Calculated properties

rev-vdW-DF2 predicts that the band of the O-C stretch of CH3 bonded to O (one mode per cell) at the reacting site before the step OMe* → H2C=O* + H* (earlier: OMe is adsorbed alone) on clean Ru(0001) surface (cell covering 1.0 square nanometres) (remark: not checked against measurements) has an IR band intensity per simulation cell (electric field along the surface normal) of 50 km/mol. PBEsol predicts that the band of the antisymmetric Si-O stretch of O bonded to two Si (one mode per cell) at the reacting site after the step O-H* + SiMe3(NMe2) → O-SiMe3* + HNMe2 on (101) surface of α-cristobalite SiO₂ with 4.9 Q³ silanols/nm² (cell covering 1.6 square nanometres) (remark: not checked against measurements; the product may have lower forms) has an IR band intensity per simulation cell (electric field along the surface normal) of 310 km/mol. rev-vdW-DF2 predicts that the band of the bend of SiH bonded to three Si (8 modes per cell) at the reacting site before the step Si-H* + Hf(OMe)4 → Si-Hf(OMe)3* + MeOH on Si(100)-(2×1), with one H on each dimer atom (1.2 nm² cell) (remark: not checked against measurements) has an IR band intensity per simulation cell (electric field along the surface normal) of 0.8 km/mol. rev-vdW-DF2 predicts that the band of the torsion of OH bonded to Si (mixed with the bend of OH bonded to two Zn; bend of OH bonded to Ga and In; one mode per cell) at the reacting site after the step O-SiH3* + H2O → O-SiH2(OH)* + H2 (earlier: SiH3(NiPr2) binds at O-H and loses NiPr2 as HNiPr2) on a-InGaZnO₄ terminated by OH at an areal density of 6.9 nm⁻² (cell covering 1.2 square nanometres) (remark: not checked against measurements; one small patch, and a learned potential made the glass; the product may have lower forms) has an IR band intensity per simulation cell (electric field along the surface normal) of 20 km/mol.